Simulation summary

1. Zn2SnPbSb4 (zinc tin lead antimonide) (space group I-4), at 3 GPa: LDA N(E) within ~0.2 eV of E_F 0.067 states/eV per atom
2. Ga2PSb (space group R3m), -1.2% uniaxial strain along [0001]: BEEF-vdW N(E) within ~0.2 eV of E_F 0.051 states/eV per atom, E_strain 1.350 meV per atom, σ (uniaxial, tension positive) -1.324 GPa
3. SnTaSSe3 (space group P3m1): v2-sregTM N(E) within ~0.2 eV of E_F 0.534 states/eV per atom
4. Ba-Sr-Mg compound BaSr2Mg (space group P4mm): r2SCAN N(E) within ~0.2 eV of E_F 1.079 states/eV per atom, mean Fermi speed 2.741 10⁵ m/s, isotropically averaged Drude plasma energy 2.623 eV, basal-plane Drude plasma energy ħω_p 2.620 eV, Drude ħω_p (c-axis component) 2.628 eV, direction-averaged resistivity scaling figure of merit (ρ_0λ) 28.26 10⁻¹⁶ Ω m²
5. CaLa2Ga3 (space group P4/mmm): PBEsol N(E) within ~0.2 eV of E_F 0.787 states/eV per atom
6. CaAuPdGe2 (calcium gold palladium germanide) (space group I-4m2): HISS+SOC N(E) within ~0.2 eV of E_F 0.326 states/eV per atom
7. Ga2Ag2SSe3 (space group R3m): rVV10 N(E) within ~0.2 eV of E_F 0.707 states/eV per atom
8. η-Ti3N2: revTPSS N(E) within ~0.2 eV of E_F 0.484 states/eV per atom
9. V5Fe (space group Cmmm): PBEsol N(E) within ~0.2 eV of E_F 0.952 states/eV per atom, G_Hill 67.83 GPa, polycrystalline Young's modulus (Hill) 184.5 GPa, ν_H 0.360, longitudinal wave speed c_L in a polycrystal 6.646 km/s, aggregate shear-wave velocity V_S 3.110 km/s
10. Ti-Nb-V-W compound TiNbVW (space group F-43m), biaxial ε_∥ = -0.75%, (001) plane: WC N(E) within ~0.2 eV of E_F 1.671 states/eV per atom, mean Fermi speed 3.822 10⁵ m/s
11. Ta-Au compound Ta3Au2 (space group I4/mmm): mBEEF N(E) within ~0.2 eV of E_F 0.590 states/eV per atom
12. Nb-Ir-Pt compound Nb3IrPt2 (space group P4/mmm): r2SCAN N(E) within ~0.2 eV of E_F 0.629 states/eV per atom, isotropically averaged Drude plasma energy 6.298 eV, basal-plane Drude plasma energy ħω_p 6.946 eV, Drude ħω_p (c-axis component) 4.743 eV, direction-averaged resistivity scaling figure of merit (ρ_0λ) 8.200 10⁻¹⁶ Ω m², resistivity–mean free path product in the basal plane 6.652 10⁻¹⁶ Ω m²